Computed values

hexagonal SiC (4H, P6₃mc) containing 7.6×10²⁰ Zn atoms/cm³ in place of 1.56% of the Si atoms, neutral dopant in a periodic supercell, hexagonal site with 4 C neighbors, undoped r2SCAN lattice parameters, 3m site symmetry, without SOC by TASK on r²SCAN geometries (remark: not checked against measurements; another form is close in energy, and other methods may prefer it; the valence band edge is ill-defined) -> theoretical mean energy of the minority-spin impurity band in the gap (above the valence band edge) 0.28 eV, theoretical bottom of the minority-spin impurity band in the gap (above the valence band edge) 0.01 eV, theoretical top of the minority-spin impurity band in the gap (above the valence band edge) 0.55 eV, filling of the minority-spin impurity band in the gap 34 %, share on Zn of the minority-spin impurity band in the gap 16 %, share on Zn's neighbors of the minority-spin impurity band in the gap 37 %
amorphous HfO2 with 6.7 OH per nm², C atom (in C4H10AlO; bonded to 3 H and C; one of 2 alike) of the adsorbed product of the step O-H* + AlMe2(OiPr) → O-AlMe(OiPr)* + CH4, coverage 0.84 per nm² by PBEsol ΔSCF on r²SCAN+rVV10 geometries (remark: its lab check passed, but had no case like this; one small patch, and a learned potential made the glass; the product may have lower forms) -> core-level C 1s binding energy (from the vacuum level of the adsorbate-free surface, calibrated to one measured line) 289.64 eV
amorphous InZnO_x (In/Zn = 5/1), O atom (neighbours Zn at 1.89 Å (which has 4 O), In at 2.06 Å (5 O), In at 2.16 Å (4 O), In at 2.45 Å (6 O); 2.31 Å from the defect) at an O vacancy holding one H (charge +1; as H on metal; the missing O was bonded to 3 In; nearest metals In at 2.1 Å, In at 2.3 Å, In at 2.4 Å, Zn at 3.1 Å and In at 3.8 Å) by HSE06 on r²SCAN geometries (remark: such values missed their lab check; a learned potential made the glass) -> quadrupole coupling C_Q of ¹⁷O -1.65 MHz, field-gradient asymmetry η 0.62
AlN, calcium atom occupying an aluminum lattice site adjacent to a gallium atom occupying an aluminum lattice site (CaAl–GaAl), charge +1, spin 1, about C1 symmetry, nucleus: Ca with 5 N at 2.16 to 2.86 Å, part of the defect, 2.22 Å from the atom with the most spin by PBEsol on HSE06 geometries (remark: the isotropic part lacks core polarization) -> isotropic ⁴³Ca hyperfine coupling a 4.66 MHz, axial ⁴³Ca hyperfine coupling b (A∥ = a + 2b) 3.39 MHz
6L MoS₂ (AbA BcB AbA BcB CaC AbA), sites labeled bottom to top, uppercase for anions and lowercase for cations by DFT-LDA (remark: not checked against measurements) -> valence band maximum relative to the vacuum above -5.534 eV, conduction band minimum relative to the vacuum above -4.800 eV
boron-doped β-Ga₂O₃ (C2/m) at a doping level of 6.3×10²⁰ cm⁻³ (1.67% of the gallium sites), neutral dopants in a periodic cell, adjacent to 4 O, pure-host r2SCAN lattice, site on a mirror plane (m) by DFT (r2SCAN) (remark: not checked against measurements; another form is close in energy, and other methods may prefer it) -> mean nearest-neighbor distance of B 1.684 Å, shortest nearest-neighbor distance of B 1.388 Å, longest nearest-neighbor distance of B 2.522 Å, displacement of B from the lattice site 0.57 Å, mean nearest-neighbor distance of the replaced atom in the undoped host 1.847 Å, mean linear lattice strain if the cell were freed -0.128 %
pristine (111) facet of Pd, ordered monolayer of the phosphonic acid C6H7O3P (R-PO(OH)2 → RPO3H* + ½ H2, R = phenyl), 4.36 molecules/nm², 2 per cell by optB88-vdW on rev-vdW-DF2 geometries (remark: not checked against measurements; r2SCAN+rVV10's magnetism here may be an artefact; noisy by about 0.05 eV) -> work function of the uncoated surface 5.57 eV
3C-SiC (F-43m, no. 216), boron atom occupying a carbon lattice site adjacent to a boron atom occupying a carbon lattice site (BC–BC), 3C polytype, charge +1, spin 1/2, about Cs symmetry, nucleus: C with 4 Si at 1.84 to 1.91 Å, 3.14 Å from the atom with the most spin by hybrid DFT (HSE06) (remark: probably depends on the cell's size) -> principal ¹³C hyperfine value (smallest in size) 0.06 MHz, principal ¹³C hyperfine value (middle in size) -0.65 MHz, principal ¹³C hyperfine value (largest in size) 13.3 MHz, core-polarization part of the isotropic ¹³C hyperfine coupling -4.74 MHz
monoclinic ZrO2 (P21/c), La on Zr's site next to interstitial H, charge 0, atom: O with 1 H at 0.98 Å, 2 Zr at 2.20 Å, 1 La at 2.46 Å and 1 O at 2.55 Å, 1.0 Å from the defect by PBEsol ΔSCF on r²SCAN geometries (remark: such values missed their lab check) -> core-level O 1s binding-energy shift (relative to the same site in the perfect crystal) 1.65 eV, core-level O 1s binding-energy shift (relative to the mean over O's sites in the perfect crystal) 1.42 eV
Al₂O₃ on In₃GaZn₂O₈ (both amorphous), O atom (bonded to 2 Al at 1.77 to 1.79 Å and 1 In at 2.18 Å; 2.6 Å from the defect's centre; 2.2 Å into the amorphous Al2O3 from the interface) at an O vacancy (charge +2; 1.2 Å into the amorphous Al2O3 from the interface) in a stack by hybrid DFT (HSE06) (remark: one small model of the interface; includes a wider rearrangement of the stack) -> intrinsic-atomic-orbital (IAO) charge of O (ground state) -0.88 e
amorphous oxide with a metal composition of In:Ga:Zn = 1:4:1, O atom (bonded to 1 In, 2 Ga and 1 Zn at 1.84 to 2.23 Å), quenched sample no. 8, free of defects by r²SCAN with semicore states (remark: such values missed their lab check; a learned potential made the glass) -> quadrupole coupling C_Q of ¹⁷O -3.66 MHz
hexagonal La2O3 (P-3m1), N on O's site next to Si on La's site, charge -1, spin 1/2, on the O site with 4 La at a mean 2.39 Å, about C1 symmetry, nucleus: La with 7 O at 2.41 to 2.94 Å, with the most spin by r²SCAN on HSE06 geometries (remark: this charge is never the stable one; the cell is far too small for this state; the isotropic part lacks core polarization) -> isotropic ¹³⁹La hyperfine coupling a 42.5 MHz, axial ¹³⁹La hyperfine coupling b (A∥ = a + 2b) 10.5 MHz
clean (110) surface of InAs, etch step (*As)(*Br)InBr2 → the surface without it + InBr3(g) (InBr3 leaving; once the site has reacted with 3 Br2), periodic surface cell, 1.57 nm² in area by HSE06-D3(BJ)//r²SCAN+rVV10 (remark: not checked against measurements; a lower path may exist; no saddle was found) -> activation barrier 1.67 eV
4-layer GaSe with stacking sequence AbbA-BccB-CbbC-AccA, sites labeled bottom to top, uppercase for anions and lowercase for cations by DFT-LDA (remark: not checked against measurements) -> valence band maximum relative to the vacuum above -5.320 eV, conduction band minimum relative to the vacuum above -4.119 eV
(001)Si/Al₂O₃ structure, Si dangling bond (backed by three Si) with P in place of the Si (charge 0; 0.7 Å into the Si from the interface; nearest its centre are P at 0.0 Å, Si at 2.3 Å and Si at 2.3 Å) in a stack by PBEsol on HSE06 geometries (remark: atoms' shifts narrowly missed their lab check; one small model of the interface) -> initial-state Si 2p binding-energy shift caused by the defect (one atom 2.3 Å from the defect's centre, the 3rd highest in value of 3 sorts there) 0.22 eV, initial-state Si 2p binding-energy shift caused by the defect (one atom 2.3 Å from the defect's centre, the 2nd highest in value of 3 sorts there) 0.40 eV, initial-state Si 2p binding-energy shift caused by the defect (one atom 2.3 Å from the defect's centre, the highest in value of 3 sorts there) 0.50 eV, initial-state Al 2p binding-energy shift caused by the defect (one atom 2.8 Å from the defect's centre) -0.03 eV, initial-state O 1s binding-energy shift caused by the defect (one atom 2.9 Å from the defect's centre) -0.11 eV, initial-state O 1s binding-energy shift caused by the defect (one atom 3.2 Å from the defect's centre) -0.17 eV
Pt₃Ti (Pm-3m, no. 221), cleavage on the (100) plane, Cu₃Au-type, interplanar spacing 1.96 Å at the cut, Pt/Ti mixed layer exposed on one fracture surface, Pt layer on the other by DFT (r2SCAN) -> density of broken bonds 52.0 per nm², longitudinal elastic stiffness along the plane's normal 376 GPa
α-cristobalite SiO₂(101) surface with 4.9 NH₂ groups per nm², etch step (*O)3Si(NH2) + HF(g) + H2O(g) → (*O)2SiF(NH2) + *OH + H2O(g) (HF breaking the Si-O back bond, with H2O as the proton's relay), simulation box with 1.63 nm² in-plane area by HSE06-D3(BJ)//r²SCAN+rVV10 (remark: r2SCAN+rVV10 missed its lab check on barriers; a lower path may exist; the surface is metastable, as it has a lower form) -> activation barrier (from the adsorbed state) 1.61 eV, transition-state energy (relative to the separated reactants) 0.33 eV, reverse barrier (from the adsorbed products) 0.43 eV
amorphous sp²-bonded BN, reaction B-N + HCl → B-Cl + H-N of one molecule with one B-N bond, at one 1.44 Å bond picked as typical, with the attacked B bonded to 3 N, and the leaving N to 3 B at angles of 110° and 119° to the bond by PBE0-D3(BJ) on r²SCAN+rVV10 geometries (remark: the glass is a bond-switching model) -> theoretical gap of the cell at Γ (before the molecule comes) 4.03 eV, theoretical gap of the cell at Γ (with the molecule beside it, before it reacts) 4.05 eV, theoretical gap of the cell at Γ (in the product) 4.02 eV
wurtzite GaN co-doped with Zn (8.33% of cation sites) and Ti (8.33% of cation sites), (0001) film, -2% biaxial strain, one Ga₄₀Zn₄Ti₄N₄₈ SQS, lowest-barrier unconstrained switching path found, 48 f.u. by r²SCAN+rVV10 -> volume per cation site (at the transition state) 22.72 Å³, c/a ratio (at the transition state) 1.708, theoretical band gap (at the transition state) 1.95 eV
pristine ruthenium (0001) substrate, N atom (bonded to 3 C and Al) of intact adsorbed AlH3(NMe3), adsorption density 0.99 nm⁻² by r²SCAN ΔSCF on r²SCAN+rVV10 geometries (remark: not checked against measurements) -> initial-state part of the N 1s shift (relative to N bonded to 3 C and Al in gaseous AlH3(NMe3), after adding the adsorbate-free surface's work function) 2.32 eV
SiH₄* → SiH₃* + H* on F-precovered, Si-terminated tetragonal MoSi₂(112) (16.9 F/nm²), slab area 1.24 × 10⁻¹⁴ cm² per cell by harmonic transition-state theory on r²SCAN+rVV10//rev-vdW-DF2 (remark: the same calculation in rev-vdW-DF2 missed its lab check on clean surfaces' barriers; the surface itself rearranges; the layer has a lower arrangement that the search missed; the layer rearranges into a higher form than its reference, and a lower one may exist; may include a further rebuilding of the surface) -> log10 of the forward rate constant in s⁻¹ (200 °C) -6.0, log10 of the forward rate constant in s⁻¹ (300 °C) -3.1, log10 of the forward rate constant in s⁻¹ (400 °C) -1.0
amorphous Ga-Zn oxide (Ga:Zn = 2:1), O atom (neighbours Ga at 1.85 Å (which has 4 O), Zn at 1.87 Å (4 O), Zn at 1.95 Å (4 O); 3.83 Å from the defect) at an O vacancy with one H 4.1 Å away (charge -1; as H on metal; the missing O was bonded to 2 Ga and 1 Zn; the metals nearest to the vacant site are Zn at 1.3 Å, Ga at 1.4 Å, Ga at 2.5 Å, Ga at 3.3 Å and Ga at 3.7 Å) by HSE06 ΔSCF on r²SCAN geometries (remark: not checked against measurements; a learned potential made the glass; metals trap two of the electrons; includes a lasting rearrangement of the glass; without the cell's charged background, about 0.2 eV higher per unit of positive charge) -> core-level O 1s binding-energy shift (relative to its element's mean in the defect-free film) -0.93 eV
Mo₃Al (Pm-3n, no. 223), free-standing 1.18 nm thick (100) film, slab of 9 atomic layers with two Al/Mo-terminated surfaces, conduction at 300 K along the in-plane <100> axis of higher conductivity by PBEsol + non-self-consistent spin-orbit coupling on rescaled r²SCAN geometries (remark: not checked against measurements) -> ballistic conductance per width (Fermi level shifted by -0.2 eV) 11.2 G₀/nm, ballistic conductance per width (Fermi level shifted by -0.1 eV) 11.7 G₀/nm, ballistic conductance per width (Fermi level shifted by +0.1 eV) 12.1 G₀/nm, ballistic conductance per width (Fermi level shifted by +0.2 eV) 11.9 G₀/nm
amorphous GaZnO_x (Ga/Zn = 1/2), O atom (bonded to 1 Ga and 3 Zn at 1.88 to 2.13 Å), quenched sample no. 7, free of defects by r²SCAN with semicore states (remark: such values missed their lab check; a learned potential made the glass) -> quadrupole coupling C_Q of ¹⁷O 3.38 MHz